Computed values

Within DFT (PBE), the (100) Cd2ZnTe3 surface (I-4m2, no. 119) (4.6 Å thick film) is found to have a conduction band minimum below the vacuum level of 3.4 eV.